Calculated properties

## SiH2SiH2 adsorbed on the (010) surface of NiSi with mixed Ni/Si termination (lattice parameters b < a < c)
rev-vdW-DF2 results
remark: this method missed its lab check; some starts fell apart, so it may be short-lived
formation energy (against SiH4(g) and H2(g)): -1.48 eV

## gaseous La(NH2), name: amidolanthanum
B2GP-PLYP-D3(BJ)//ωB97X-D3(BJ) results
remark: not checked against measurements; not a one-electron transition, so may not be a spectrum's first strong band
vertical ionization energy: 5.38 eV

## diamond cubic Si, Ca(i) diffusion, path: the lowest for long-range travel, charge +2
HSE06 results
remark: the same calculation in r2SCAN missed its lab check
lowest principal value of the saddle's elastic dipole less the ground state's orientation average (positive if it expands the crystal): -9.4 eV
middle principal value of the saddle's elastic dipole less the ground state's orientation average (positive if it expands the crystal): 8.0 eV
highest principal value of the saddle's elastic dipole less the ground state's orientation average (positive if it expands the crystal): 8.0 eV

## interstitial C at the (211) twin boundary in θ-CuAl2, one impurity atom per 0.74 nm²
PBEsol results
remark: not checked against measurements
Rice-Wang change in the work of separation per solute atom (negative if embrittling) (solute left where the cleavage finds it): -0.02 eV

## Ru(0001) (clean surface), reaction RuCpEt(CO)2 → Ru(C5H5)Et(CO)* + CO* (RuCpEt(CO)2 = dicarbonyl(cyclopentadienyl)(ethyl)ruthenium) at a full inhibitor layer of aniline (bound by aniline → C6H6N* + ½ H2; 1.9 per nm²), at a gas pressure of 10 Pa, in a 1.57 nm² simulation cell
transition-state theory on r2SCAN+rVV10 results
remark: not checked against measurements; the inhibitors move aside, over an unknown barrier; with estimated vibrations
log10 of the prefactor of the reaction from the adsorbed state in s⁻¹ (250 °C): 13.1
log10 of the rate constant of the reaction from the adsorbed state in s⁻¹ (250 °C): 12.3

## bare GaP(110), surface Ga atom (bonded to 3 P; 0.6 Å below the surface's top heavy atom; one of 6 alike)
HSE06 ΔSCF on r2SCAN+rVV10 geometries results
remark: its calibration, in a metal, may not carry over
core-level Ga 2p3/2 binding energy (from the vacuum level, calibrated to one measured line): 1122.39 eV

## amorphous form of Ga2O3, O atom (neighbours Ga at 1.83 Å (which has 4 O), Ga at 1.87 Å (4 O), Ga at 1.92 Å (5 O)), sample 2, generated by quenching, no defect introduced
r2SCAN ΔSCF results
remark: not checked against measurements; a learned potential made the glass
core-level O 1s binding-energy shift (relative to its element's mean in the defect-free film): -0.05 eV

## gas-phase reaction Ge(nPr)Cl3 → GeCl3 + nPr
a collision-limit estimate on r2SCAN-D4//PBE0-D3(BJ) results
remark: not checked against measurements
log10 of an upper bound on the high-pressure rate constant in s⁻¹ (200 °C): -11.8
log10 of an upper bound on the high-pressure rate constant in s⁻¹ (300 °C): -6.2
log10 of an upper bound on the high-pressure rate constant in s⁻¹ (400 °C): -2.3

## amorphous HfO2 with 6.7 OH per nm², Br atom (bonded to Hf, and to Hf of the surface) of intact adsorbed HfBr4, coverage 0.84 per nm²
r2SCAN ΔSCF on r2SCAN+rVV10 geometries results
remark: its lab check passed, but had no case like this; one small patch, and a learned potential made the glass
core-level Br 3d5/2 binding energy (from the vacuum level of the adsorbate-free surface, calibrated to one measured line): 73.31 eV

## gas-phase reaction Zn(SiH3)Cl → Zn(SiH3) + Cl
PBE0-D3(BJ) results
Zn-Cl distance to the leaving ligand in the reactant: 2.099 Å
total Wiberg-Mayer bond order to the leaving ligand: 0.38
relaxed force constant of the bond that breaks: 236 N/m
Bader charge on the leaving ligand in the reactant: -0.61 e
electronic dissociation energy to unrelaxed fragments: 455 kJ/mol

## N diffusing outward at the Si-terminated (111) surface of TiSi2 in the C54 structure, axes a < b < c, 1.5 N atoms/nm², from its most stable site up to 2.15 Å deep to that on the surface
r2SCAN+rVV10 on rescaled rev-vdW-DF2 geometries results
remark: not checked against measurements; the clean surface is partly reconstructed
overall barrier (without zero-point energy): 0.53 eV

## bilayer of PtSSe (S-Pt-Se from the bottom) on H-MoTe2 with its upper layer shifted 1/6 of the cell's long diagonal from AbA AcB stacking, sites lettered from the bottom, anions in capitals, strained to a common lattice, AbA BaC is at 1/3
r2SCAN+rVV10 results
remark: not checked against measurements
energy relative to AbA BaC stacking: 60.20 meV per unit cell
interlayer spacing between the facing atomic planes: 3.628 Å
electrostatic potential step (vacuum above minus below): 505.4 mV

## gas-phase dissociative electron attachment e⁻ + GeMe2Et → GeMe2 + C2H5⁻
PBE0-D3(BJ)//ωB97X-D3(BJ) results
remark: not checked against measurements; a structure keeps a stray imaginary mode
thermochemical threshold energy at 0 K: 2.32 eV

## amorphous phase of InGaZnO4 (270 K/ps quench), O vacancy (charge +1; the missing O was bonded to 1 In, 1 Ga and 2 Zn; nearest metals Ga at 1.8 Å, In at 2.1 Å, Zn at 2.3 Å, Zn at 2.5 Å and In at 3.6 Å)
r2SCAN results
remark: not checked against measurements; a learned potential made the glass; this form is never the stable one in HSE06
standard deviation of the whole ESR pattern from In, Ga and H hyperfine splittings: 90.8 mT
standard deviation of the whole ESR pattern from In, Ga and H hyperfine splittings (without the nucleus that adds most): 57.3 mT
participation ratio of the spin (as a share of a cell of about 170 atoms): 0.054

## non-polar orthorhombic (Pbcn) HfO2 with uncompensated vacancies on 6.25% of the O sites, relaxed lattice, Hf32O60 simulation cell
PBEsol results
remark: not checked against measurements
shortest edge of the pseudocubic cell: 4.942 Å
middle edge of the pseudocubic cell: 5.149 Å
longest edge of the pseudocubic cell: 5.613 Å

## step Rh(CH2CHCH2)* + O* ⟶ CH2CHCH2O* + Rh* on the Rh(111) slab
r2SCAN+rVV10//rev-vdW-DF2 results
remark: this method puts whole depositions too far uphill; the slab's lower magnetic state isn't used
reaction energy (each species adsorbed separately): 0.87 eV

## bare anatase TiO2(101), Cl atom (in Cl2Hf; bonded to Hf, and to Ti of the surface) of the adsorbed product of the step HfCl3* → HfCl2* + Cl* (earlier: HfCl4 dissociates at its bond to Cl), coverage 0.86 per nm²
HSE06 ΔSCF on r2SCAN+rVV10 geometries results
remark: not checked against measurements; the product may have lower forms
core-level Cl 2p3/2 binding-energy shift (relative to Cl bonded to Hf in gaseous HfCl4): -1.84 eV

## (Ca, Ti)-codoped w-GaN with Ca on 16.7% and Ti on 16.7% of cation sites, no applied stress, one SQS realization with cell contents Ga32Ca8Ti8N48
HSE06 results
remark: not checked against measurements
lattice constant a: 3.305 Å
lattice constant c: 5.254 Å

## decomposition of surface-bound SiCl2N(CH3)2 to surface-bound N(CH3)2 and SiCl2 on silicon-terminated Mo3Si(110)
rev-vdW-DF2 results
remark: this method missed its lab check
activation barrier from the adsorbed reactant: 0.62 eV

## tetragonal WSi2 (tungsten silicide) (I4/mmm), substitutional tantalum on the tungsten site (TaW)
optB86b-vdW on r2SCAN geometries results
remark: not checked against measurements; may not be converged with the cell's size
solution energy (against bulk Ta and bulk W): -0.26 eV

## reaction HONO(g) → NO(g) + OH(g), parent molecule: nitrous acid
r2SCAN-D4//ωB97X-D3(BJ) results
remark: not checked against measurements
bond dissociation energy at 0 K: 2.13 eV

## 3C-SiC (F-43m), substitutional silver on the silicon site (AgSi), neutral defect with 3 unpaired electrons
HSE06 (partly with r2SCAN force constants) + T-matrix results
remark: not checked against measurements; leaves out scattering by the defect's spin or reorientation; from a small supercell, whose images affect the defect strongly
resonant phonon-scattering frequency: 3.8 THz

## bare Cu(111), etch step CH3F(g) → CH3 (on 3 Cu) + F (on 3 Cu) (CH3F breaking its C-F bond), 0.88 nm² cell
transition-state theory on rev-vdW-DF2//r2SCAN+rVV10 results
remark: not checked against measurements
log10 of the rate of crossing the barrier in s⁻¹ (from the gas at 1 Torr, per free site, 25 °C): -15.3
log10 of the rate of crossing the barrier in s⁻¹ (from the gas at 1 Torr, per free site, 250 °C): -7.0
log10 of the rate of crossing the barrier in s⁻¹ (from the gas at 1 Torr, per free site, 600 °C): -2.2
log10 of the rate constant of crossing the barrier in s⁻¹ (from the adsorbed state, 25 °C): -7.5

## non-crystalline In–Ga–Zn oxide with [In]:[Ga]:[Zn] = 2:3:1, In atom (bonded to 6 O; 3.78 Å from the defect) at interstitial H (charge -1; as H on metal; nearest metals In at 1.8 Å, Ga at 1.8 Å, Zn at 2.8 Å, Ga at 3.0 Å and In at 3.1 Å)
r2SCAN results
remark: not checked against measurements; a learned potential made the glass; usually not the lowest form at this charge; without the cell's charged background, about 0.2 eV higher per unit of positive charge; with the core hole its sign may differ
initial-state In 1s binding-energy shift (relative to its element's mean in the defect-free film): -0.66 eV
initial-state In 1s binding-energy shift (relative to the same atom without the defect): -0.15 eV

## non-crystalline In–Ga–Zn oxide with [In]:[Ga]:[Zn] = 4:2:3, O atom (bonded to 2 In, 1 Ga and 1 Zn; 3.30 Å from the defect) at an O vacancy holding one H (charge +1; as H on metal; the missing O was bonded to 3 In; nearest metals In at 2.0 Å, In at 2.2 Å, In at 2.2 Å, Ga at 3.0 Å and Zn at 3.1 Å)
r2SCAN results
remark: not checked against measurements; a learned potential made the glass; without the cell's charged background, about 0.2 eV higher per unit of positive charge; with the core hole its sign may differ
initial-state O 1s binding-energy shift (relative to its element's mean in the defect-free film): 0.03 eV
initial-state O 1s binding-energy shift (relative to the same atom without the defect): 0.14 eV

## Si27C18O45H54 model of organosilicate glass (SiCOH) with a methyl-to-silicon ratio of 2:3, one triplet O2 molecule, min.-energy site, 1 cell, d(center–nearest atom) = 2.62 Å in pristine glass, min. contact d(O···H) = 2.61 Å
r2SCAN+rVV10 results
remark: not checked against measurements; the glass is a bond-switching model; the search can miss sites where the gas takes an electron or reacts
solution energy (from the free gas, negative if bound): -0.22 eV
zero-point correction to the solution energy: 0.02 eV

## amorphous In-Ga-Zn oxide (In:Ga:Zn = 2:1:3), Zn atom (bonded to 4 O; 3.85 Å from the defect) at an O vacancy (charge +2; the missing O was bonded to 2 In, 1 Ga and 1 Zn; nearest metals In at 2.4 Å, In at 2.5 Å, Zn at 2.6 Å, Ga at 2.8 Å and Zn at 2.9 Å)
r2SCAN results
remark: not checked against measurements; a learned potential made the glass; without the cell's charged background, about 0.2 eV higher per unit of positive charge; with the core hole its sign may differ
initial-state Zn 1s binding-energy shift (relative to its element's mean in the defect-free film): -0.15 eV
initial-state Zn 1s binding-energy shift (relative to the same atom without the defect): -0.03 eV

## non-crystalline In–Ga–Zn oxide with [In]:[Ga]:[Zn] = 1:3:2, Zn atom (neighbours O at 1.89, 1.90, 2.12 and 2.19 Å; nearest metal Ga at 2.87 Å; 3.87 Å from the defect) at an O vacancy (charge +1; the missing O was bonded to 2 Ga and 1 Zn; nearest metals Ga at 1.9 Å, Ga at 1.9 Å, Zn at 2.8 Å, Ga at 3.2 Å and Ga at 3.3 Å)
LAK on r2SCAN geometries results
remark: a learned potential made the glass; this form is never the stable one in HSE06
net s spin on the atom (in its PAW sphere): -0.001 electrons
net p spin on the atom (in its PAW sphere): -0.001 electrons
net d spin on the atom (in its PAW sphere): 0.001 electrons

## (B, La)-codoped w-AlN with B on 8.33% and La on 8.33% of cation sites, no applied stress, one SQS realization with cell contents Al40B4La4N48
r2SCAN+rVV10 results
effective coordination number of N: 3.2
mean bond length of N: 1.826 Å

## gaseous bis(tert-butylimido)bis(dimethylamido)molybdenum (Mo(NtBu)2(NMe2)2), Mo atom (bonded to 4 N), molecule in vacuo
HSE06 ΔSCF on r2SCAN+rVV10 geometries results
remark: its lab check passed, but lacked some of these elements; less sure for a transition metal in a compound
core-level Mo 3d5/2 binding-energy shift (relative to Mo bonded to 6 C in gaseous hexacarbonylmolybdenum): 0.91 eV

## alpha-quartz SiO2, Hf(i) diffusion, path: the lowest for long-range travel along one line, charge +4
HSE06 results
remark: depends on the cell's size; a rival form or path lies close; not checked against measurements
migration volume (positive if pressure raises the barrier): 14.2 Å³
slope of the migration barrier with tensile biaxial strain in the (001) plane: -153 meV/%
slope of the migration barrier with tensile strain under uniaxial stress along [100] (minimum over orientations): -100 meV/%
slope of the migration barrier with tensile strain under uniaxial stress along [100] (maximum over orientations): -55 meV/%

## clean (100)-oriented TiN surface, bis(ethylcyclopentadienyl)ruthenium adsorbed on a full inhibitor layer of trichloro(propyl)silane (bound by Si(nPr)Cl3 → SiC3H7Cl2* + Cl*; 1.7 per nm²), less one molecule per cell,, 1.78 nm² surface unit cell
rev-vdW-DF2//r2SCAN+rVV10 results
remark: not checked against measurements
molecular adsorption energy (negative if bound): -1.45 eV